Computed values

compound; space group; theory; remark; mean electron effective mass [m_e]
AsSb3Se4Te2; Pm, monoclinic; HSE06+D3(BJ); -; 0.13
Cu2InAlS3Se; P1, triclinic; DFT-HSE06; -; 0.20
Ba2SrHf2O7; I4/mmm, tetragonal; HISS+SOC; -; 0.76
BeZnTe2; P3m1, trigonal; optPBE-vdW; doubtful; 0.15
LaTeF; P4/nmm, tetragonal; DFT-PBEsol; -; 0.40
In4Al2PAs5; P3m1, trigonal; DFT-r2SCAN; -; 0.07
Li2BeSiTe4; I-4, tetragonal; DFT-PBEsol; -; 0.56
Cs2TeF4Br2; I4/mmm; DFT-PBEsol; doubtful; 0.77
Ba2CaPbTe4; P2/m, monoclinic; DFT (LDA); doubtful; 0.38
Ba2GaTaO6; Fm-3m, cubic; TASK; doubtful; 1.32
NaCuHgSnS4; I-4; r²SCAN+SOC; -; 0.12
Li2TlAlSe4; I-4, tetragonal; MN15-L; -; 0.35
LiSr2AuO4; P4/mmm, tetragonal; M11-L; -; 0.93
In2B2P3As; R3m, rhombohedral; HISS; -; 0.27
Ag2HfCl6; R-3, rhombohedral; DFT-PBEsol; -; 1.26
SrBO3; P1, triclinic; DFT-r2SCAN; doubtful: two programs disagree under PBEsol; 0.88